{"formula": "Al3InBSb5", "sg": "R3m, no. 160", "xc": "LDA", "average volume per atom [Å³/atom]": 27.2}